r2SCAN on HSE06 geometries gives zinc replacing gallium neighboring zinc replacing gallium (Zn_Ga–Zn_Ga) in wurtzite GaN (No. 186) (charge -1, spin 1/2, about Cs symmetry, nucleus: Ga with 4 N at 1.92 to 1.95 Å, 3.7 Å from the atom with the most spin, mean of 2 alike) a quadrupole coupling eQVzz/h of ⁶⁹Ga of -6.48 MHz and a net spin on the atom (in its Voronoi cell) of -0.002 electrons.